| Formula | Space group | System | Method | Theoretical band gap [eV] |
|---|---|---|---|---|
| trigonal Sn5Pb4Si3 (tin lead silicide) | P3m1, no. 156 | at a pressure of 0.5 GPa | HSE06 hybrid DFT | 0.00 |
| tetragonal Bi1 Lu2 N1 | P4/nmm, no. 129 | - | DFT-LDA | 0.00 |